Computed values

Task: estimate the r²SCAN on HSE06 geometries result for Ru on Hf's site in monoclinic HfO2 (space group P21/c) (charge -3, spin 1/2, about C1 symmetry, nucleus: O with 3 Hf at 2.04 to 2.13 Å, 3.14 Å from the atom with the most spin) (remark: this charge is never the stable one; in a test radical the isotropic part was over 25% off the all-electron value).
Answer: isotropic hyperfine parameter a for ¹⁷O -2.51 MHz and b(¹⁷O) in A∥ = a + 2b -0.61 MHz

Q: What does r²SCAN on HSE06 geometries give for the Au_Si defect in quartz (silicon dioxide) (space group P3221) (charge +1, spin 1, about C1 symmetry, nucleus: O with 2 Si at 1.60 to 1.62 Å, 4.21 Å from the atom with the most spin) (remark: in a test radical the isotropic part was over 25% off the all-electron value)?
A: The isotropic hyperfine parameter a for ¹⁷O is -1.89 MHz and the b(¹⁷O) in A∥ = a + 2b is -4.30 MHz.

Task: estimate the HSE06 result for the O_i defect in α-aluminum oxide (space group R-3c) (charge +1, spin 1/2, about C1 symmetry, nucleus: O with 1 O at 1.33 Å and 1 Al at 1.76 Å, part of the defect and with the most spin).
Answer: isotropic hyperfine parameter a for ¹⁷O -41.3 MHz, b(¹⁷O) in A∥ = a + 2b -105 MHz, nuclear quadrupole coupling constant of ¹⁷O 16.1 MHz, ηQ 0.74, net unpaired spin inside the atomic Voronoi polyhedron 0.568 electrons and net s-electron spin within the atom's projector augmented-wave sphere 0.009 electrons